Calculated properties

[r²SCAN+rVV10] K₂SnTe₂ (Cmc2₁): formation energy = -0.88 eV/atom
[r²SCAN] MnNi₅ (Cmmm): formation energy = -0.13 eV/atom
[r²SCAN] Mn₃Pt₇ (C2/m): formation energy = -0.55 eV/atom
[r²SCAN] Rh (Pm-3m): formation energy = 0.80 eV/atom
[HSE] Zn₂AlO₂N (Cmc2₁): formation energy = -1.58 eV/atom
[r²SCAN] Ho5S4 (R-3m): formation energy = -1.98 eV/atom
[r²SCAN+rVV10] Ag₂InBSe₄ (I4̄): formation energy = -0.31 eV/atom
[r²SCAN] aluminum orthoarsenate (AlAsO₄) (I4̄): formation energy = -2.16 eV/atom [measured: AlAsO4 (P3121): formation enthalpy = -2.4721 eV/atom (298.15 K)]